| crystal | space group | case | method | remark | result |
|---|---|---|---|---|---|
| a 6-layer stack of BN in Ab Bc Ca Bc Ca Ab stacking | - | sites lettered from the bottom, anions in capitals | LDA | not checked against measurements | distance between neighboring atomic planes at the interface of layers 1 and 2 from the bottom 3.228 Å; distance between neighboring atomic planes at the interface of layers 2 and 3 from the bottom 3.233 Å; distance between neighboring atomic planes at the interface of layers 3 and 4 from the bottom 3.229 Å; distance between neighboring atomic planes at the interface of layers 4 and 5 from the bottom 3.230 Å; distance between neighboring atomic planes at the interface of layers 5 and 6 from the bottom 3.228 Å |
| bare Ru(0001) | - | band of the S-C stretch of CH2 bonded to C and S (one mode per cell) at the reacting site after the step EtSH → SEt* + H* (EtSH dissociates at a bond to H), 1.0 nm² cell | r2SCAN+rVV10 | such values missed their lab check in r2SCAN+rVV10; the product may have lower forms | ω_harm 632 1/cm; ν̃_harm with H replaced by ²H 601 1/cm |
| reaction Si2Cl6* → SiCl2SiCl3* + Cl* on Si-terminated NbSi2(10-12) precovered with 7.8 Cl per nm² | - | surface cell area 1.53 nm² | harmonic transition-state theory on r2SCAN+rVV10//rev-vdW-DF2 | the same calculation in rev-vdW-DF2 missed its lab check on clean surfaces' barriers; the surface itself rearranges; counts from the reactant's rearranged layer; only an estimate, as no saddle converged; may be too fast, as any rise to the separated fragments isn't counted | log10(reaction probability per collision from the gas) at 300 °C, site blocking by the layer ignored -24.3 |
| amorphous In-Zn oxide (In:Zn = 2:1) | - | Zn atom (bonded to 4 O at 1.89 to 2.01 Å), defect-free, quenched sample 5 | LAK on r2SCAN geometries | such values missed their lab check; a learned potential made the glass | ⁶⁷Zn C_Q 21.7 MHz |
| gas-phase formation of Rh(CH3O)3F3 and HF from Rh(CH3O)2F4 and CH3OH by protonolysis | - | - | ωB97X-D3(BJ) | - | entropy of activation at 298 K and 1 bar, quartet pathway, referenced to the separated reactants -134.8 J/(mol K); ΔZPE‡, quartet, vs. separated reactants -3.5 kJ mol⁻¹ |
| IrSi | Pnma | free-standing 0.83 nm thick (101) film, 12 atomic layers, both faces Ir-terminated and cut 0.21 Å above the next Si layer, 300 K, current along [010] | RPBE on rescaled r2SCAN geometries | not checked against measurements; functionals differ widely on its moments | ballistic-limit G/W 7.53 G₀/nm; area-normalized ballistic conductance 0.695 ×10¹⁵ S/m²; Sharvin conductance per unit area relative to the bulk value 1.03; relative conductivity σ/σ_bulk (constant-τ approximation, same τ for both) 0.763 |
| acetic acid adsorbed on fluorinated bixbyite Y2O3(111), with 9.3 F per nm² | - | adsorbed as the whole molecule, 0.52 per square nanometre | rev-vdW-DF2//r2SCAN+rVV10 | not checked against measurements; one of several forms of this termination; at best metastable, as a reacted form is lower in r2SCAN+rVV10 | electronic adsorption energy ΔE_ads, exothermic negative -1.06 eV |
| Si at the Σ3 (111)[1-10] symmetric tilt grain boundary in bcc Ta | - | one solute atom per 0.76 nm² | RPBE | only its sign in r2SCAN was checked against measurements | change in ideal work of separation per segregant atom, Rice-Wang thermodynamic model, segregant remaining at its as-fractured site (negative if embrittling) 0.26 eV |